{"formula": "amorphous indium gallium zinc oxide with an atomic ratio of In:Ga:Zn = 4:2:3", "case": "In atom (bonded to 6 O at 2.10 to 2.36 Å), defect-free, quenched sample 4", "xc": "r2SCAN with semicore states", "remark": "such values missed their lab check, which had only other elements; a learned potential made the glass", "¹¹⁵In NMR quadrupolar coupling parameter C_Q [MHz]": 235}